Computed values

MnP-type PtGe was studied in optB88-vdW, where its D(E) averaged from about 0.2 eV below to about 0.2 eV above EF equals 0.254 states/eV per atom.